{"compound": "HfPdSi", "space_group": "Pnma, #62", "system": "(001) surface, slab thickness = 11.4 Å", "method": "PBE", "E_surf [J/m²]": 2.32}
{"compound": "RuNiAl₃", "space_group": "I4mm, #107", "system": "(100) surface, slab thickness = 9.2 Å", "method": "PBEsol", "E_surf [J/m²]": 2.51}
{"compound": "Ga₅NP₃As", "space_group": "Imm2, #44", "system": "(100) surface, slab thickness = 5.6 Å", "method": "LDA", "remark": "doubtful: it includes the strain energy of another functional's geometry", "E_surf [J/m²]": 1.01}
{"compound": "RuNiGeSi", "space_group": "P2₁, #4", "system": "(001) surface, slab thickness = 9.3 Å", "method": "PBEsol", "E_surf [J/m²]": 2.24}
{"compound": "Ni₂Cu₃", "space_group": "C2/m, #12", "system": "(001) surface, slab thickness = 5.3 Å", "method": "EAM (force field)", "E_surf [J/m²]": 2.86}
{"compound": "HfTiSi4", "space_group": "C2/m", "system": "(001) surface, 19.2 Å film", "method": "PBEsol", "E_surf [J/m²]": 1.70}
{"compound": "SrCdSi₃", "space_group": "I4mm, #107", "system": "(100) surface, slab thickness = 9.3 Å", "method": "PBEsol", "E_surf [J/m²]": 0.70}
{"compound": "MoReS₂Te₂", "space_group": "Imm2, #44", "system": "(110) surface, slab thickness = 5.0 Å", "method": "RPBE", "remark": "doubtful: it includes the strain energy of another functional's geometry", "E_surf [J/m²]": 0.35}
{"compound": "MoSiC₂", "space_group": "P3m1, #156", "system": "(112̄0) surface, slab thickness = 4.6 Å", "method": "PBEsol", "E_surf [J/m²]": 2.15}
{"compound": "Co2GeSi", "space_group": "P21", "system": "(100) surface, 4.5 Å film", "method": "PBEsol", "remark": "doubtful: it includes the strain energy of another functional's geometry", "E_surf [J/m²]": 1.76}
{"compound": "rutile hafnium dioxide", "system": "(110) surface, slab thickness = 3.5 Å", "method": "r2SCAN", "E_surf [J/m²]": 2.28}
{"compound": "SnGeSeTe", "space_group": "R3m, #160", "system": "(112̄0) surface, slab thickness = 8.5 Å", "method": "PBEsol", "remark": "doubtful: it includes the strain energy of another functional's geometry", "E_surf [J/m²]": 0.33}
{"compound": "copper(II) oxide (CuO)", "space_group": "P6₃mc, #186", "system": "(101̄0) surface, slab thickness = 5.3 Å", "method": "PBEsol", "E_surf [J/m²]": 0.47}
{"compound": "elemental silver (Ag)", "space_group": "R3̄m, #166", "system": "(0001) surface, slab thickness = 14.0 Å", "method": "PET-OMAD-S (machine-learned potential)", "E_surf [J/m²]": 0.97, "measured": "Ag (Fm-3m): mean surface energy = 1.14 J/m²"}
{"compound": "Na3LiS4", "space_group": "P-6m2", "system": "(11-20) surface, 4.3 Å film", "method": "PBEsol", "E_surf [J/m²]": 0.35}
{"compound": "zinc metasilicate (ZnSiO₃)", "space_group": "C2/m, #12", "system": "(001) surface, slab thickness = 22.1 Å", "method": "PBEsol", "E_surf [J/m²]": 0.76}
{"compound": "B2 HfCo", "space_group": "Pm-3m", "system": "(110) surface, 13.2 Å film", "method": "PBEsol", "remark": "not the ground state", "E_surf [J/m²]": 1.88}
{"compound": "rhombohedral lanthanum aluminum oxide", "system": "(112̄0) surface, slab thickness = 5.4 Å", "method": "PBE+D3", "remark": "doubtful: it includes the strain energy of another functional's geometry", "E_surf [J/m²]": 1.51}
{"compound": "CoTi", "space_group": "Pm3̄m, #221", "system": "(110) surface, slab thickness = 8.3 Å", "method": "PBEsol", "E_surf [J/m²]": 1.98}
{"compound": "Si₃C", "space_group": "P3m1, #156", "system": "(112̄0) surface, slab thickness = 3.4 Å", "method": "PBE", "E_surf [J/m²]": 0.55}
{"compound": "Li₂Au₅", "space_group": "C2/m, #12", "system": "(100) surface, slab thickness = 9.4 Å", "method": "PET-MAD-S 1.6 (machine-learned potential)", "E_surf [J/m²]": 0.70}
{"compound": "GaAlO3", "space_group": "R-3", "system": "(0001) surface, 13.4 Å film", "method": "PBE+D3", "remark": "doubtful: it includes the strain energy of another functional's geometry", "E_surf [J/m²]": 1.68}
{"compound": "PtSi₄", "space_group": "P4/nbm, #125", "system": "(101) surface, slab thickness = 5.4 Å", "method": "BLYP", "remark": "doubtful: it includes the strain energy of another functional's geometry", "E_surf [J/m²]": 0.23}
{"compound": "In₂AlSb₃", "space_group": "P3m1, #156", "system": "(112̄0) surface, slab thickness = 9.1 Å", "method": "PET-OMAD-S (machine-learned potential)", "E_surf [J/m²]": 0.45}